Calculated properties

Compound; Space group; Method; Result
KAg2FeV2O8; P-3; r2SCAN meta-GGA; "D_calc 4.77 g/cc; energy relative to competing phases -1 meV per atom; E_coh 5.00 eV atom⁻¹"
orthorhombic cesium lithium hafnium telluride Cs₂Li₂HfTe₄; #21; r2SCAN+rVV10; magnetization M 0.00 μB/atom